Calculated properties

With HSE06 hybrid DFT, we obtain for CuIn3N2S2 (space group P-4m2) an atomic volume of 18 Å³ per atom. Calculations on CdGaAsS (space group #160) (under biaxial strain of +2% in the (0001) plane) with GW (G₀W₀@HSE06) yield a theoretical E_g^dir of 1.625 eV. Calculations on CaNbNO2 (space group #99) with DFT-LDA (remark: doubtful: it includes the strain energy of another functional's geometry) yield a formation energy of -2.6 eV per atom. With MACE-MPA-0+D3(BJ) (machine-learned potential), we obtain for YHOSe (space group P21/m) (-1.5% biaxial strain in the (001) plane) a lowest zone-centre optic mode frequency (negative when imaginary) of 80.65 cm-1. With HSE06 hybrid DFT, we obtain for Fr2Na3Br4Cl (space group #12) (remark: doubtful: it includes the strain energy of another functional's geometry) an enthalpy of mixing ΔH_mix from the C2/m end members Fr2Na3Br5 and Fr2Na3Cl5 of -2.018 meV/atom. Calculations on ZrCuSi2 (space group #129) (in the ZrCuGe2 lattice) with DFT (PBEsol) yield a lowest zone-centre optic mode frequency (negative when imaginary) of 130.8 cm-1. Calculations on ordered Sn0.5Ge0.4Si0.1 (space group #44) ([001]–[100] shear strain: +2.25%) with r2SCAN meta-GGA yield a lowest zone-centre optic mode frequency (negative when imaginary) of 38.94 cm-1. With PET-MAD-S 1.6+D3(BJ) (machine-learned potential), we obtain for chalcopyrite ZnSiN2 (at p = 4.5 GPa) an average lattice thermal conductivity at 300 K of 61.62 W/m·K, a phonon thermal conductivity perpendicular to the c-axis at 300 K of 60.77 W/m·K, a lattice contribution to the c-axis thermal conductivity at 300 K of 63.33 W/m·K and a mean phonon thermal conductivity κ_ph at 300 K, excluding phonon-isotope scattering of 66.24 W/m·K. Calculations on MgSiO3 (space group R32) with MS0 yield a formation energy of -2.8 eV per atom. As measured, MgSiO3 (enstatite, Pbca) has a formation enthalpy of -1546.8 kJ/mol (298 K). Calculations on NaIr3B (space group P6/mmm) with r2SCAN+SOC yield an atomic volume of 14 Å³ per atom. Calculations on Li2Zn2AsP (space group #8) (uniaxial strain ε = +1.2% along [100]) with r2SCAN meta-GGA (remark: without LO-TO splitting) yield a highest optical phonon frequency at Γ of 344 cm-1. With DFT-LDA, we obtain for TaCo2Al (space group #123) a Debye temperature Θ_D from the average sound velocity of 438.3 K. Calculations on Fr2CuBr5 (space group P4/mmm) with DFT (PBEsol) yield a bulk modulus B_0 of 12 GPa. With DFT (PBEsol), we obtain for B5P2AsBi2 (space group #5) (at p = 10 GPa) a theoretical E_g^dir of 1.393 eV. Calculations on Y3CuO6 (space group P-1) with B3LYP yield a theoretical bandgap of 2.6 eV. With HSE06@PBE, we obtain for calcite-type MgCO3 (under biaxial strain of +1.5% in the (0001) plane, other dimensions fixed) a theoretical bandgap of 7.2 eV. With AM05, we obtain for InB3As2Sb2 (space group #115) (in the InB3P2Sb2 lattice) a theoretical bandgap of 0.0 eV. Calculations on Cs2ZrBrCl5 (space group #8) with WC (remark: doubtful) yield a hole effective mass m_h* harmonically averaged over directions of 2.683 m_0. Calculations on Cs2KRbPt2C4 (space group #8) with N12 yield an atomic volume of 27 Å³ per atom. With DFT (PBEsol), we obtain for YCu3As2 (space group #164) (remark: without LO-TO splitting) a highest optical phonon frequency at Γ of 217 cm-1. Calculations on YCo2SiP (space group #107) with DFT (PBEsol) yield an atomic volume of 14 Å³ per atom. With r2SCAN+D4, we obtain for Cs2SrCdCl6 (space group Fm-3m) (-1.6% biaxial strain in the (110) plane) (remark: without LO-TO splitting) a highest optical phonon frequency at Γ of 297 cm-1. With HISS+SOC, we obtain for LaNiBi (space group #216) ([001]–[110] shear strain: +2.4%) a theoretical bandgap of 0.3 eV. Calculations on BaSr2CdTe4 (space group #10) with r2SCAN meta-GGA yield a hole effective mass m_h* harmonically averaged over directions of 0.361 m_0.